Computed values

At the DFT-r2SCAN level, carbon diffusing interstitially in cubic RuTi [Pm-3m] (at the highest-energy saddle point for 3D diffusion, C coordinated by 2 Ti and 2 Ru) shows a minimum C-Ti distance of 1.94 Å, a minimum C-Ru distance of 1.99 Å, a distance from C to the nearest ideal Ti lattice site of 1.62 Å and a C jump distance of 1.53 Å.